CoPrGe3 (I4mm, tetragonal)
functional: DFT-r2SCAN
interband contribution to ε2 at 3 eV: 16
interband contribution to ε2 at 5 eV: 11

Sn4Sc3Y2 (P2_1/c, monoclinic)
functional: DFT-r2SCAN
elastic stiffness C44: 42.9 GPa
elastic stiffness C55: 37.6 GPa
elastic stiffness C66: 55.8 GPa
elastic stiffness C15: 6.3 GPa
elastic stiffness C25: -4.8 GPa
elastic stiffness C35: 8.1 GPa

C8H16N6S2 (C2/c, monoclinic)
functional: r2SCAN+rVV10
incompressibility: 11 GPa

IrFeTiHf (F-43m, cubic)
functional: DFT-r2SCAN
interband contribution to ε2 at 0.5 eV: 48
interband contribution to ε2 at 0.75 eV: 36
interband contribution to ε2 at 1 eV: 37
interband contribution to ε2 at 1.25 eV: 36
interband contribution to ε2 at 1.5 eV: 30
interband contribution to ε2 at 2 eV: 24

AgK2RbF6 (P2_1/c, monoclinic)
functional: DFT-r2SCAN
valence band edge splitting ΔEv between spin channels: 1.00 eV
fully spin-polarised energy range at the bottom of the conduction band: 4.28 eV

GaPdSb (P4_2/mmc, tetragonal)
functional: DFT-r2SCAN
magnitude of the Ga quadrupole coupling constant: 9.97 MHz
highest nuclear quadrupole resonance frequency of gallium: 4.98 MHz
Sb-site Vzz: 4.82 ×10²¹ V/m²
asymmetry parameter of the electric field gradient at Sb: 0.00
magnitude of the Sb quadrupole coupling constant: 63.3 MHz
highest nuclear quadrupole resonance frequency of antimony: 19.0 MHz

AcAs (Fm-3m, cubic)
functional: r2SCAN+rVV10
hull distance: 0.0 meV atom⁻¹
cohesive energy of the solid: 5.23 eV/atom
theoretical density: 7.59 g/cm^3
formation energy E_f calculated with spin–orbit coupling (SOC): -1.776 eV/atom

Ti2HfScSb2 (I4mm, tetragonal)
functional: DFT-r2SCAN
DOS at EF with SOC: 0.47 per eV per atom

B2AsP (P-4m2, tetragonal)
functional: DFT-r2SCAN
B 2p electron count per atom (filled states): 2.7
As 4s electron count per atom (filled states): 1.3
As 4s-band center vs. VBM (occupied states): -12.32 eV
As 4p electron count per atom (filled states): 3.1
As 4p-band center vs. VBM (occupied states): -4.82 eV
P 3p electron count per atom (filled states): 3.2

AcPbLiTe3 (P2_1/m, monoclinic)
functional: r2SCAN+rVV10
enthalpy of formation: -1.2 eV/atom

AlFe4Sc (F-43m, cubic)
functional: DFT-r2SCAN
reflectance (λ = 450 nm): 49 %
reflectance (λ = 550 nm): 54 %
reflectance (λ = 633 nm): 56 %
reflectance (λ = 650 nm): 57 %

Pt6RuNi5 (Immm, orthorhombic)
functional: DFT-r2SCAN
ruthenium site moment: 1.51 μB